First-principles data

At the PBEsol level, the (11-20) TiTaCN surface (#160) (slab thickness = 6.1 Å) shows a calculated band-gap energy of 0.00 eV.

At the PBEsol level, the (100) Ag2CuInS4 surface (#82) (slab thickness = 14.0 Å) shows a calculated band-gap energy of 0.00 eV.

According to HLE16, a 2D form of Sn2SSe3 (#8) (2-layer stack) has a calculated band-gap energy of 1.26 eV.

When bulk Sc2Se3 (Fddd) is measured, the band gap is 2.13 eV. At the N12 level, the (001) Sc2Se3 surface (#70) (slab thickness = 22.8 Å) shows a calculated band-gap energy of 0.74 eV.

At the HSE06 level, a slab model of the (110) surface of ZrAuZn2 (about 9 Å thick, with cadmium in place of the outermost zinc) shows a calculated band-gap energy of 0.00 eV.

At the r2SCAN level, the (001) Ti2TaGe6 surface (#21) (slab thickness = 6.7 Å) shows a calculated band-gap energy of 0.00 eV.

According to SCAN, ScGe (P21/m) has a calculated band-gap energy of 0.00 eV.

At the HSE06 level, the (001) surface of Rb2CdO2 (Pbcn) (9.4 Å film) shows a calculated band-gap energy of 2.37 eV.